DFT results

- AlMo₃Nb₃Ta (space group R3, #146), (112̄0) plane strained biaxially by +1.5%: PBEsol density of states within about 0.2 eV of the Fermi level 0.616 states/eV per atom, energy relative to the unstrained cell 7.243 meV/atom, mean in-plane stress, positive in tension 4.891 GPa
- carbon dioxide-III (space group Cmce, #64), (010) plane strained biaxially by +0.75%: r2SCAN+D3(BJ) energy relative to the unstrained cell 0.090 meV/atom, mean in-plane stress, positive in tension 0.135 GPa
- Ti3V3C4 (space group P3m1): PBEsol volume 11.1 Å³ per atom
- NbCrMo2C2N2 (space group P-3m1), +3% uniaxial strain along [11-20]: PBEsol volume 9.9 Å³ per atom
- Pb₂Pd₂Sr (space group P4/nmm, #129), keeping the SrPd₂Sn₂ lattice: HISS density of states within about 0.2 eV of the Fermi level 0.413 states/eV per atom
- Al₂Fe₃Si (space group P3̄m1, #164): r²SCAN (remark: doubtful: the cells may be in different spin or electronic states, so their differences needn't come from the stated change) magnetic moment 0.18 μB per atom
- BaC₂CoO₆ (space group R3̄m, #166), antiferromagnetic order between adjacent (101̄1) planes: HSE12s largest spin moment on one atom 2.759 μB
- As₂BaO₈Si (space group C2/m, #12): SevenNet-0 (machine-learned potential) shear modulus (Hill average) 41.04 GPa, Young's modulus (Hill average) 101.9 GPa, Poisson's ratio (Hill average) 0.241, longitudinal speed of sound in a polycrystal 5.245 km/s, transverse speed of sound in a polycrystal 3.063 km/s, elastic Debye temperature 419.4 K
- AsLa₂N (space group P4/nmm, #129): HSE06 calculated smallest direct gap 0.345 eV
- CsGdO₂ (space group P6₃/mmc, #194): TM calculated band gap 2.40 eV
- Pd4CuAgSn2 (space group P4/nmm): PBEsol refractive index at 193 nm 1.797, extinction coefficient at 193 nm 1.866
- AlO₆ScY₂ (space group C2/m, #12): SevenNet-0+D3(BJ) (machine-learned potential) (remark: without LO-TO splitting) highest zone-center phonon 714 cm⁻¹
- Hf₃S₇SeSn (space group P3m1, #156): LDA (remark: doubtful: it includes the strain energy of another functional's geometry) formation energy -1.36 eV per atom
- KLiPb2S3 (space group Cm): HSE06 formation energy -0.86 eV per atom
- In₂N₄ScY (space group I4̄m2, #119): PET-MAD-S 1.6 (machine-learned potential) lowest optical phonon at the zone centre (negative if imaginary) 136.3 cm⁻¹
- C₉H₅N (space group P1̄, #2), at a pressure of 1.5 GPa: r2SCAN+D3(BJ) lattice constant a 3.585 Å, lattice constant b 8.482 Å, lattice constant c 10.05 Å, density 1.447 g/cm³, mean distance to the nearest neighbour 1.146 Å, shortest distance from C to its first shell of neighbours 1.079 Å
- KNbO3 (space group Pm-3m): PBEsol onset of strong absorption (10 per μm) 2.390 eV, reflectance at 589 nm 24.21 %, refractive index at 589 nm 2.937, extinction coefficient at 589 nm 0.023, refractive index at 193 nm 1.819; vs measured: KNbO3 (Amm2): refractive index 2.33 (at 633 nm)
- Cd4Se2STe (space group P1), P1 order with 80% unlike pairs: SCAN hole mass (harmonic mean over directions) 0.265 m_e
- BaF₆Os (space group R3̄, #148): PBEsol volume 14.3 Å³ per atom
- AlAsInSb (space group Pmm2, #25), keeping the InGaSbAs lattice: sX-LDA calculated band gap 0.59 eV
- Ga₃MgNi₄ (space group R3̄m, #166): PBEsol+DMFT largest lasting moment of a d shell in the paramagnet 0.052 μB, largest instantaneous moment of a d shell 0.962 μB, mass enhancement of the quasiparticles 1.228
- niobium subcarbide (Nb₂C) (space group P3̄m1, #164), +3.6% [11̄00]/[112̄0] shear strain: r²SCAN density of states within about 0.2 eV of the Fermi level 0.328 states/eV per atom, mean Fermi velocity 3.323 10⁵ m/s, energy relative to the unstrained cell 7.943 meV/atom, shear stress 4.982 GPa
- Cd₅FeY (space group P4/mmm, #123): HSE12 (remark: not the ground state) magnetic moment 0.00 μB per atom
- Ag₂Cu₂Pt₃ (space group C2/m, #12): PBEsol mean distance from the Pt site to its 12 nearest neighbours 2.730 Å